DFT (LDA) run on vacancy-compensated Nd-doped Pca2₁ ZrO2, Nd on 6.25% of cation sites and vacancies on 1.56% of O sites, (001) film at 0% biaxial strain, one quasi-random Zr30Nd2O63 cell, uniform polarization reversal with the polar and spacer layers swapping roles (remark: not checked against measurements) finished: energy barrier for polarization reversal = 30.8 meV per formula unit, energy of the polarization-reversed state with respect to the starting state, for a fixed dopant arrangement = 23.0 meV per formula unit, ferroelectric polarization Ps along c, half of the total reversal 2P_s = 48.5 μC cm⁻²
LAK on r²SCAN geometries run on amorphous gallium zinc oxide with an atomic Ga:Zn ratio of 1:2, O atom (bonded to 1 Ga and 2 Zn; 3.27 Å from the defect) at an O vacancy holding one H (charge -1; as H on metal; the missing O was bonded to 3 Ga; nearest metals Ga at 1.5 Å, Ga at 1.9 Å, Ga at 2.0 Å, Zn at 2.5 Å and Zn at 3.4 Å) (remark: such values missed their lab check; a learned potential made the glass; it may ionize in a larger cell; metals trap two of the electrons, and in HSE06 such forms are almost never as stable as charge +1) finished: ¹⁷O QCC (C_Q) = 4.31 MHz
DFT-r2SCAN run on amorphous oxide with a metal composition of In:Ga:Zn = 1:1:4, O atom (bonded to 2 In and 2 Zn; 3.77 Å from the defect) at an O vacancy (charge +2; the missing O was bonded to 1 In and 3 Zn; nearest metals Zn at 1.8 Å, Zn at 2.0 Å, Zn at 2.2 Å, In at 2.4 Å and Ga at 3.5 Å) (remark: not checked against measurements; a learned potential made the glass; without the cell's charged background, about 0.2 eV higher per unit of positive charge; with the core hole its sign may differ) finished: initial-state oxygen 1s core-electron binding energy minus its mean value in the film without defects = 0.51 eV, change in the atom's initial-state O 1s binding energy on introducing the defect = -0.29 eV
DFT-PBEsol run on clean Ir(111), band of the Si-Cl stretch of Cl bonded to Ir and Si (mixed with the bend of IrH bonded to 9 Ir and Si; symmetric Ir-Si stretch of SiH bonded to Cl and two Ir; the lower in wavenumber of 2 such; one mode per cell) at the reacting site before the step SiH2Cl* → SiH2* + Cl* (earlier: SiH2Cl2 dissociates at its bond to Cl), 1.0 nm² cell (remark: one H had left the Si atom beforehand, which the equation doesn't show) finished: average length of the bonds undergoing the stretching vibration = 2.162 Å
HSE06 ΔSCF run on model 2 of the amorphous SiO2/amorphous InGaZnO4 heterostructure, O atom (bonded to 2 Si at 1.61 to 1.65 Å with an angle of 142°; 2.7 Å from the defect's centre; 1.0 Å into the amorphous SiO2 from the interface) at an O vacancy with added N (charge 0; spin moment 1 μB; 1.8 Å into the amorphous SiO2 from the interface) in a stack (remark: atoms' shifts narrowly missed their lab check; one small model of the interface; the mean of any spin-split line; includes this model's interface dipole) finished: O 1s core-electron binding energy shift (ΔCEBE), zeroed at the interior average of the amorphous InGaZnO4 film without the defect = 1.34 eV
binary-encounter-Bethe (BEB) theory on G0W0 levels//ωB97X-D3(BJ) run on gaseous SiH3(iPr), name: isopropylsilane (remark: not checked against measurements) finished: σ_ion (total, electron impact, 100 eV) = 12.8 Å², σ_ion (total, electron impact, 200 eV) = 9.85 Å², σ_ion (total, electron impact, 500 eV) = 5.62 Å², σ_ion (total, electron impact, 1000 eV) = 3.37 Å²
transition-state theory on HSE06-D3(BJ)//r²SCAN+rVV10 run on β-Si3N4(10-10) with respective NH2 and NH surface densities of 4.5 and 4.5 nm⁻², reaction N-H* + WF6 → N-WF5* + HF (first ligand exchange), 1.32 nm² cell (remark: r2SCAN+rVV10 missed its lab check on barriers; other bonds change too) finished: log10 of the number of barrier crossings per second per free site from the gas at 1 Torr and 200 °C = 4.4, log10 of the number of barrier crossings per second per free site from the gas at 1 Torr and 300 °C = 3.7, log10 of the number of barrier crossings per second per free site from the gas at 1 Torr and 400 °C = 3.3, log10(kf/s⁻¹) at 100 °C starting from the adsorbed pre-reaction complex = 2.5, log10(kf/s⁻¹) at 200 °C starting from the adsorbed pre-reaction complex = 4.8, log10(kf/s⁻¹) at 300 °C starting from the adsorbed pre-reaction complex = 6.3
DFT-r2SCAN run on PtAl2 (Fm-3m), fluorite-type structure, under a constant hydrostatic pressure of 8 GPa, in tension along [111], other stresses relaxed, stress and strain counted from the hydrostatic state finished: separation of the platinum–aluminum neighbours most extended by the load at 0% applied tensile strain = 2.512 Å, separation of the platinum–aluminum neighbours most extended by the load at 1% applied tensile strain = 2.523 Å, separation of the platinum–aluminum neighbours most extended by the load at 2.5% applied tensile strain = 2.540 Å, separation of the platinum–aluminum neighbours most extended by the load at 5% applied tensile strain = 2.571 Å, separation of the platinum–aluminum neighbours most extended by the load at 7.5% applied tensile strain = 2.604 Å
rev-vdW-DF2 run on atom of iodine bound to the silicon-terminated (111) face of CoSi2 already covered with 9.0 chlorine atoms per square nanometer, 1.12 nm² cell (remark: the surface itself rearranges; the layer rearranges into a higher form than its reference, and a lower one may exist; may include a further rebuilding of the surface) finished: shortest I–Si bond length between adsorbate and surface = 2.51 Å
r²SCAN ΔSCF on r²SCAN+rVV10 geometries run on clean Mo(110), C atom (in C14H20HfO; bonded to H, 2 C and Hf, and to Mo of the surface) of reacted Hf(MeCp)2Me(OMe) (rearranged), coverage 0.65 per nm² (remark: not checked against measurements; other products may be lower) finished: core-level C 1s binding-energy shift (relative to C bonded to H, 2 C and Hf in gaseous Hf(MeCp)2Me(OMe), a mean over 4 such atoms, after adding the adsorbate-free surface's work function) = -0.66 eV, initial-state part of the C 1s shift (relative to C bonded to H, 2 C and Hf in gaseous Hf(MeCp)2Me(OMe), a mean over 4 such atoms, after adding the adsorbate-free surface's work function) = 1.54 eV, final-state (screening) part of the C 1s shift (relative to C bonded to H, 2 C and Hf in gaseous Hf(MeCp)2Me(OMe), a mean over 4 such atoms, after adding the adsorbate-free surface's work function) = -2.20 eV
optB88-vdW on rev-vdW-DF2 geometries run on HfO2(001) (monoclinic, clean surface), ordered monolayer of the thiol C7H8S (R-SH → RS* + H*, R = benzyl, H* on a surface anion), 2.53 molecules per nm², 2 per cell (remark: not checked against measurements; the surface may rebuild to a lower form; includes a rearrangement of the surface) finished: monolayer formation energy per molecule from the uncoated substrate and the vapor (negative values favorable) = -2.16 eV
PBEsol on r²SCAN geometries run on TiB2 (P6/mmm), Au on B's site, rich limits set by the pure elements or spontaneous vacancies, ignoring other compounds (remark: not checked against measurements; may not be converged with the cell's size) finished: solution energy of Au under Ti-rich conditions, relative to bulk Au = 5.15 eV, solution energy of Au under B-rich conditions, relative to bulk Au = 6.84 eV